According to DFT (r2SCAN), tetragonal InNbTi2 (P4/mmm) (remark: the magnetic order is undecided) has a net magnetic moment μ of 0.0 μ_B/atom.
At the DFT (r2SCAN) level, Li4MoO5 (I4) shows a net magnetic moment μ of 0.0 μ_B/atom.
At the DFT (r2SCAN) level, VSbO4 (I41/a) shows a net magnetic moment μ of 0.0 μ_B/atom.
According to r2SCAN+rVV10, KGeF3 (R3m) has a net magnetic moment μ of 0.0 μ_B/atom.
At the DFT (r2SCAN) level, Y4Pb2SnSi (Amm2) shows a net magnetic moment μ of 0.0 μ_B/atom.
At the DFT (r2SCAN) level, perovskite RhSmO3 (remark: 4f moments left out) shows a net magnetic moment μ of 0.0 μ_B/atom.
According to DFT (r2SCAN), Sr2ScO3Cl (I4mm) has a net magnetic moment μ of 0.0 μ_B/atom.
According to r2SCAN+rVV10, rhombohedral LiICl6 (R-3) has a net magnetic moment μ of 0.0 μ_B/atom.
At the DFT (r2SCAN) level, rhombohedral La2NCl (R-3m) shows a net magnetic moment μ of 0.0 μ_B/atom.
At the hybrid DFT (HSE06) level, tetragonal MgLi2SbH (P4/mmm) shows a net magnetic moment μ of 0.0 μ_B/atom.
At the DFT (r2SCAN) level, rhombohedral Ga2K2As2O7 (R-3m) shows a net magnetic moment μ of 0.0 μ_B/atom.
According to r2SCAN+rVV10, tetragonal PdCs2H4 (P42/mnm) has a net magnetic moment μ of 0.0 μ_B/atom.